Computed values

crystal & space group & theory & result & lab value \\
\hline
hexagonal TiNi$_{6}$B$_{3}$ & P6$_{3}$mc & r²SCAN & ΔE$_{f}$ -0.34 eV atom⁻¹ & - \\
rhombohedral CsKGe$_{2}$I$_{6}$ & R3 & r2SCAN+rVV10 & V/N 41.8 Å³/atom & - \\
AlPO4 & P63mc & DD-r2SCANH & theoretical energy gap 10.56 eV & AlPO4 (phase not stated): optical gap = 8.1 eV \\
orthorhombic V$_{3}$Cr$_{2}$B$_{2}$C$_{3}$ & Cmmm & r²SCAN & mass density 6.03 g/cm³; formation energy with respect to competing phases 2 meV per atom; E$_{coh}$ 6.16 eV atom⁻¹; density of states at the Fermi level 0.41 per eV per atom & - \\
orthorhombic NaTiO(AsO$_{4}$) & Cmme & r²SCAN & ΔE$_{f}$ -2.25 eV atom⁻¹ & - \\
rhombohedral CuCrS$_{2}$ & R3m & r2SCAN+rVV10, by a search for non-collinear orders & net magnetisation with non-collinear spins allowed 0.00 μB per formula unit & - \\
Cl$_2$IrTh$_2$ & P-3m1 & r2SCAN+rVV10 & theoretical energy gap 0.00 eV & - \\
rhombohedral NaAlS$_{2}$ & R$\bar{3}$m & r²SCAN & V/N 17.8 Å³/atom & - \\